Calculated properties

DFT-PBEsol gives a nickel atom occupying a copper lattice site (Ni(Cu)) in La₃Cu₂Zn₇ (C2/m) (on 1 of 6 sublattice sites) a N(E) within ~0.4 eV of EF of 0.631 states/eV per atom.
HISS predicts that Rh₁₅Ir₂Pt₁₉ (Cm) (dopants close together) has a N(E) within ~0.4 eV of EF of 0.990 states/eV per atom.
hybrid DFT (HSE06) gives a zirconium atom occupying a niobium lattice site (Zr(Nb)) (site 2 of 2) in Hf₂Nb₃C₅ (C2/m) (on 1 of 9 sublattice sites) a N(E) within ~0.4 eV of EF of 0.230 states/eV per atom.
DFT (LDA) gives LaCo₂ (P6/mmm) a N(E) within ~0.4 eV of EF of 1.110 states/eV per atom, a spin polarization around the Fermi energy of -48.02 % and a highest spin moment of any atom of 0.696 μ_B.